Crystal  Symmetry  Theory  Result
orthorhombic Rb3K4O2I3  Immm, No. 71  r2SCAN+rVV10  nearest neighbours (K–O) 2.54 Å; nearest neighbours (Rb–O) 2.74 Å; nearest neighbours (K–I) 3.54 Å; nearest neighbours (Rb–I) 3.70 Å
cubic intermetallic Tm3Ni6Al2  Im-3m, No. 229  r²SCAN  nearest neighbours (Ni–Al) 2.43 Å; nearest neighbours (Tm–Ni) 2.73 Å
LiScGeS3  P21/m  r2SCAN+rVV10  nearest neighbours (Ge–S) 2.40 Å; nearest neighbours (Sc–S) 2.56 Å; nearest neighbours (Li–S) 2.61 Å
tetragonal intermetallic MnNi9In2  P4/mmm, No. 123  r²SCAN  nearest neighbours (Mn–Ni) 2.49 Å; nearest neighbours (Ni–Ni) 2.49 Å; nearest neighbours (Ni–In) 2.59 Å
orthorhombic gallium oxide Ga2O3  Cmc21, No. 36  r²SCAN  nearest neighbours (Ga–O) 1.77 Å
tetragonal intermetallic Ni3Al2  P4/mmm, No. 123  r²SCAN  nearest neighbours (Ni–Al) 2.42 Å; nearest neighbours (Ni–Ni) 2.43 Å
tetragonal neptunium plutonium sulfide Np4PuS10  I4/m, No. 87  r²SCAN  nearest neighbours (Np–S) 2.80 Å; nearest neighbours (Pu–S) 2.81 Å
orthorhombic zirconium aluminum boride Zr3AlB4  Pmmm, No. 47  r²SCAN  nearest neighbours (B–B) 1.82 Å; nearest neighbours (Zr–B) 2.50 Å; nearest neighbours (Al–B) 2.51 Å
monoclinic barium lead telluride BaPb5Te6  C2/m, No. 12  r2SCAN+rVV10  nearest neighbours (Pb–Te) 3.19 Å; nearest neighbours (Ba–Te) 3.39 Å
monoclinic yttrium vanadium zinc nitride Y2V4Zn3N3  C2/c, No. 15  r²SCAN  nearest neighbours (V–N) 1.99 Å; nearest neighbours (Y–N) 2.35 Å; nearest neighbours (Zn–Zn) 2.66 Å
monoclinic C6HOF5  P21/c, No. 14  r2SCAN+rVV10  nearest neighbours (H–O) 0.98 Å; nearest neighbours (C–F) 1.33 Å; nearest neighbours (C–O) 1.35 Å
monoclinic Ge2OF4  Cc, No. 9  r2SCAN+rVV10  nearest neighbours (Ge–O) 1.69 Å; nearest neighbours (Ge–F) 1.71 Å
monoclinic MnTa4C2S4  P2/m, No. 10  r²SCAN  nearest neighbours (Ta–C) 2.19 Å; nearest neighbours (Mn–S) 2.50 Å
tetragonal lanthanum platinum germanide LaPt2Ge3  I4/mmm, No. 139  r²SCAN  nearest neighbours (Ge–Ge) 2.47 Å; nearest neighbours (Pt–Ge) 2.50 Å; nearest neighbours (La–Ge) 3.27 Å
cubic intermetallic LaBe13  Fm-3c, No. 226  r²SCAN  nearest neighbours (Be–Be) 2.16 Å; nearest neighbours (La–Be) 3.07 Å
orthorhombic francium silver plutonium selenide FrAgPuSe3  Cmcm, No. 63  r2SCAN+rVV10  nearest neighbours (Ag–Se) 2.59 Å; nearest neighbours (Pu–Se) 2.86 Å; nearest neighbours (Fr–Se) 3.67 Å
rhombohedral cesium zinc scandium fluoride Cs2Zn3ScF12  R-3m, No. 166  r²SCAN  nearest neighbours (Zn–F) 1.94 Å; nearest neighbours (Sc–F) 2.02 Å; nearest neighbours (Cs–F) 3.19 Å
trigonal intermetallic PdPtAu  P3m1, No. 156  r²SCAN  nearest neighbours (Pd–Pt) 2.78 Å; nearest neighbours (Au–Au) 2.81 Å
C7H7BrO2  P21  r2SCAN+rVV10  nearest neighbours (C–H) 1.08 Å; nearest neighbours (C–O) 1.20 Å; nearest neighbours (C–Br) 1.98 Å
MnAl6Si2  P-62m  r²SCAN  nearest neighbours (Mn–Al) 2.47 Å; nearest neighbours (Al–Si) 2.54 Å
monoclinic potassium cerium indium sulfide K3Ce2InS6  C2/m, No. 12  r2SCAN+rVV10  nearest neighbours (In–S) 2.71 Å; nearest neighbours (Ce–S) 2.86 Å; nearest neighbours (K–S) 3.15 Å
orthorhombic La4GaSbO  Cmcm, No. 63  r2SCAN+rVV10  nearest neighbours (La–O) 2.36 Å; nearest neighbours (La–Ga) 3.14 Å; nearest neighbours (La–Sb) 3.34 Å
orthorhombic cesium gold vanadium sulfide Cs2AuVS4  Fddd, No. 70  r2SCAN+rVV10  nearest neighbours (V–S) 2.18 Å; nearest neighbours (Au–S) 2.46 Å; nearest neighbours (Cs–S) 3.43 Å
monoclinic RbGeVSe3  P21/m, No. 11  r2SCAN+rVV10  nearest neighbours (Ge–Se) 2.41 Å; nearest neighbours (V–Se) 2.44 Å; nearest neighbours (Rb–Ge) 3.41 Å